DFT results

1. hexagonal Ti₂AlC (P6₃/mmc), MAX-phase structure under uniaxial tensile stress along [0001], lateral and shear stresses relaxed to zero: DFT (r2SCAN) relative change in volume ΔV/V0 under 1% tensile strain 0.7 %, relative change in volume ΔV/V0 under 2.5% tensile strain 1.8 %, relative change in volume ΔV/V0 under 5% tensile strain 3.7 %, relative change in volume ΔV/V0 under 7.5% tensile strain 5.5 %, relative change in volume ΔV/V0 under 10% tensile strain 7.3 %, relative change in volume ΔV/V0 under 12.5% tensile strain 8.9 %
2. tetragonal HfO₂ (hafnia) (P4₂/nmc), Ni_Hf center: hybrid DFT (HSE06) shortest Ni–O bond length, q = -3 1.94 Å, Ni off-site displacement, q = -3 1.00 Å, shortest Ni–O bond length, q = -4 1.84 Å, Ni off-site displacement, q = -4 1.28 Å